formula & system & theory & remark & result \\
\hline
polar o-HfO2 with 6.25% of the cations replaced by Ba and 3.12% of the O sites left vacant as compensation & Hf30Ba2O62 SQS supercell, one configuration, matched to the polar phase's (111) plane at 0% biaxial strain, own lowest-energy orientation & HSE06 on r2SCAN+rVV10 geometries & not checked against measurements & theoretical bandgap (counting any defect levels) 5.4 eV \\
gaseous SnCl2(C2H4) & name: dichloro(ethylene)tin & G0W0@ωB97X-D3(BJ)//ωB97X-D3(BJ) & not checked against measurements & binding energy of occupied level 8, counted from the highest, with levels of like energy grouped 15.6 eV; binding energy of occupied level 9, counted from the highest, with levels of like energy grouped 15.8 eV; binding energy of occupied level 10, counted from the highest, with levels of like energy grouped 17.3 eV; binding energy of occupied level 11, counted from the highest, with levels of like energy grouped 20.5 eV; binding energy of occupied level 12, counted from the highest, with levels of like energy grouped 23.8 eV; binding energy of occupied level 13, counted from the highest, with levels of like energy grouped 24.4 eV \\